Calculated properties

r2SCAN+rVV10 gives monoclinic C12H18N2O2 in P21/c a minimum carbon–hydrogen bond distance d_min of 1.09 angstrom, a minimum carbon–oxygen bond distance d_min of 1.23 angstrom and a minimum carbon–nitrogen bond distance d_min of 1.34 angstrom.